BEt3 adsorbed on α-cristobalite SiO2(101) with 4.9 single silanols per nm², coverage 0.61 × 10¹⁴ cm⁻², molecular state; r2SCAN+rVV10; minimum non-bonding separation of adsorbate B from surface O: 2.23 angstrom; largest-magnitude change in B-C bond length on adsorption (signed): 0.022 angstrom
ordered Hf$_{0.5}$Zr$_{0.5}$O$_2$ (Pc), C$_{\mathrm{O}}$ defect, polar orthorhombic phase, Hf and Zr in alternate (001) planes, charge -2, at a 4-fold site of O, C1 symmetry, local vibrational mode: the only one; PBEsol at r2SCAN's lattice (remark: its lab check passed, but had no case like this); harmonic vibrational frequency: 823 cm-1
180° domain wall on the (21$\bar{3}$0) plane in wurtzite SiC, array of kinks spaced 2.5 cells apart on an IDB*, wall moves as the kinks move, +2% equibiaxial strain in the (0001) plane; HSE06 on r2SCAN+rVV10 geometries (remark: not checked against measurements; small changes of the gap are unreliable); computed bandgap (of a single domain, on the supercell's k-mesh): 3.35 eV; computed bandgap (with the walls, on the supercell's k-mesh): 3.31 eV; VBM energy measured from the VBM of a single domain: 0.11 eV; conduction band edge energy referenced to the single-domain conduction band edge: 0.06 eV
zincblende Si$_{0.5}$Ge$_{0.5}$ (F$\bar{4}$3m), F$_{\mathrm{i}}$ defect, chemically ordered alloy, total spin moment of 0 μ_B in the +1 charge state and 1 μ_B in the 0 charge state; DD-r2SCAN (remark: the same atoms are lower as another defect; one charge is never the lowest (negative U)); configuration-coordinate difference ΔQ between the q = +1 and q = 0 equilibrium geometries: 2.76 amu^½ Å; largest shift in atomic position between the relaxed +1 and 0 charge states: 0.30 angstrom
the reaction Ir(MeCp)(chd)(g) + 9/2 H2(g) → Ir(s) + 6 C2H4(g), chd: 1,3-cyclohexadiene; RPBE//rev-vdW-DF2 (remark: this method missed its lab check, putting depositions too far uphill); reaction energy from total electronic energies: -0.47 eV; thermodynamic driving force as ΔG of reaction at 200 °C, each gas at 1 bar: -1.32 eV; thermodynamic driving force as ΔG of reaction at 300 °C, each gas at 1 bar: -1.60 eV; thermodynamic driving force as ΔG of reaction at 400 °C, each gas at 1 bar: -1.86 eV
slab model of the monoclinic HfO$_2$ ($\bar{1}$11) surface (P21/c, free-standing, 5 cation layers), adsorbate-free (2 × 1) surface unit cell; r2SCAN on r2SCAN+rVV10 geometries (remark: not checked against measurements); surface energy per unit area (mean of both faces): 1.26 J m⁻²; energy difference E − E$_m$ (m: bulk monoclinic P21/c phase): 343.4 meV per cation; abs. face-to-face vacuum-level offset: 0.00 eV
zincblende aluminium phosphide (F$\bar{4}$3m), Sb$_{\mathrm{Al}}$ defect, charge state +2, free-carrier scattering neglected; PBEsol (partly with r2SCAN force constants) + T-matrix and Boltzmann transport (remark: the same calculation in r2SCAN missed its lab check on dopants that give free carriers; the defect's scattering is probably a little low); defect density required to reduce the lattice thermal conductivity by 10% at 300 K: 2.9e+18 per cm³; defect density required to reduce the lattice thermal conductivity by 50% at 300 K: 6.8e+19 per cm³
surface decomposition of Al(CH$_3$)Cl$_2$* to Al(CH$_3$)Cl* + Cl* on the Al termination of RuAl(100); rev-vdW-DF2 (remark: this method puts whole depositions too far uphill); ΔE$_{rxn}$ (species adsorbed separately): 0.48 eV